compound & case & theory & remark & integrated s spin density within the atom's PAW sphere [electrons] & p-projected spin density integrated over the atomic PAW sphere [electrons] & d spin density integrated over the atom's PAW sphere [electrons] \\
\hline
amorphous In-Ga-Zn oxide (In:Ga:Zn = 1:1:2) & Zn atom (neighbours O at 1.91, 1.94, 1.97 and 2.05 Å; nearest metal Zn at 3.20 Å; 2.34 Å from the defect) at interstitial H (charge 0; as H on metal; nearest metals Zn at 1.7 Å, Ga at 2.0 Å, Zn at 2.3 Å, Ga at 2.5 Å and Ga at 3.4 Å) & DFT-r2SCAN & a learned potential made the glass; the structure isn't a minimum in HSE06; this form is never the stable one in HSE06 & -0.003 & -0.003 & 0.002 \\
amorphous ternary oxide containing gallium and zinc in a mole ratio of 2 to 1 & Ga atom (neighbours O at 1.88, 1.93 and 1.97 Å; H at 1.84 Å; nearest metal Ga at 2.93 Å; 1.84 Å from the defect) with the most spin in its sphere at an O vacancy holding one H (charge 0; as H on metal; the missing O was bonded to 2 Ga and 2 Zn; nearest metals Ga at 1.9 Å, Zn at 2.1 Å, Ga at 2.1 Å, Zn at 3.2 Å and Ga at 3.2 Å) & LAK on r²SCAN geometries & a learned potential made the glass; this form is never the stable one in HSE06 & 0.121 & 0.102 & 0.003 \\
amorphous ternary oxide containing indium and zinc in a mole ratio of 2 to 1 & Zn atom (neighbours O at 1.97, 1.97, 1.98, 2.17 and 2.27 Å; nearest metal Zn at 2.99 Å; 2.39 Å from the defect) at interstitial H (charge 0; as H on metal; nearest metals Zn at 1.7 Å, Zn at 2.4 Å, In at 2.8 Å, In at 3.1 Å and Zn at 3.2 Å) & LAK on r²SCAN geometries & a learned potential made the glass; the structure isn't a minimum in HSE06; this form is never the stable one in HSE06 & -0.003 & -0.004 & 0.004 \\
In-Ga-Zn oxide (amorphous, 3:1:1 metal atomic ratio) & In atom (neighbours O at 2.11, 2.13, 2.15 and 2.21 Å; nearest metal Zn at 2.98 Å; 2.12 Å from the defect) at an O vacancy (charge +1; the missing O was bonded to 3 In; nearest metals In at 1.9 Å, In at 2.1 Å, In at 2.7 Å, Zn at 3.2 Å and In at 3.6 Å) & HSE06 on r²SCAN geometries & a learned potential made the glass; this form is never the stable one in HSE06 & 0.060 & 0.068 & 0.010 \\